[r2SCAN+SOC] InAuCuBi (P3m1), neutral In-on-Bi antisite, 36-atom cell: density of states within about 0.4 eV of the Fermi level = 0.333 states/eV per atom